Simulation summary

crystal; space group; system; method; remark; result
HgSe3Sn2; P-3m1; -; GGA-PBE; -; density of states within about 0.4 eV of the Fermi level 0.500 states/eV per atom
ordered Hg0.5Zn1.5SnO3; Pmm2; external pressure of 6 GPa; r2SCAN+rVV10; doubtful; density of states within about 0.4 eV of the Fermi level 0.082 states/eV per atom
Al5Ir; R-3c; +1.6% (0001) biaxial strain, out-of-plane dimension fixed; GGA-PBEsol; -; "density of states within about 0.4 eV of the Fermi level 0.438 states/eV per atom; energy relative to the unstrained cell 7.625 meV/atom; mean in-plane stress, positive in tension 4.898 GPa"
Ta4O5S5; P-1; -; GGA-PBE; -; density of states within about 0.4 eV of the Fermi level 0.189 states/eV per atom
Sn3Si3CGe5; P3m1; -; DFT-LDA; -; density of states within about 0.4 eV of the Fermi level 0.120 states/eV per atom
C2N2Nb3Zr; P-3m1; P-3m1-type order, 12% pairs of dissimilar atoms; GGA-PBEsol; -; "density of states within about 0.4 eV of the Fermi level 0.369 states/eV per atom; energy relative to the P3m1 order 19.60 meV/atom"
V3S4; C2/m; spins ferromagnetic; r2SCAN+rVV10; -; "density of states within about 0.4 eV of the Fermi level 0.399 states/eV per atom; spin polarisation near the Fermi level 30.26 %; largest spin moment on one atom 1.915 μB"
C2Hf3N6Nb5; Amm2; (001) biaxial strain, ε = +2%; GGA-PBEsol; -; density of states within about 0.4 eV of the Fermi level 0.348 states/eV per atom
AlGa5N5P; P3m1; -; PBE+D3; -; density of states within about 0.4 eV of the Fermi level 0.056 states/eV per atom
Al2C4Mo3Nb3; P-3m1; -1.5% uniaxial strain parallel to [11-20]; LAK; -; "density of states within about 0.4 eV of the Fermi level 0.478 states/eV per atom; energy relative to the unstrained cell 3.144 meV/atom; uniaxial stress, positive in tension -5.107 GPa"
PtAs2; P-3m1; started as C2/m; PBE+D3(BJ); -; "density of states within about 0.4 eV of the Fermi level 0.435 states/eV per atom; energy relative to the pyrite structure 334.9 meV/atom"
CoFeMnNi9; Amm2; -; WC; -; "density of states within about 0.4 eV of the Fermi level 1.043 states/eV per atom; spin polarisation near the Fermi level -51.63 %; largest spin moment on one atom 3.144 μB"
Pb3C2Ge; P3m1; -; DFT-LDA; -; density of states within about 0.4 eV of the Fermi level 0.270 states/eV per atom
Ge3Sb2Se3Te3; C2/m; (001) biaxial strain, ε = +0.8%; GGA-PBEsol; -; "density of states within about 0.4 eV of the Fermi level 0.273 states/eV per atom; energy relative to the unstrained cell 1.071 meV/atom; mean in-plane stress, positive in tension 0.848 GPa"
BiCsO8Re2; P-3m1; -; GGA-PBEsol; -; density of states within about 0.4 eV of the Fermi level 0.468 states/eV per atom
O4RuTi; P-421m; (100) biaxial strain, ε = +1%; TPSS; -; density of states within about 0.4 eV of the Fermi level 0.509 states/eV per atom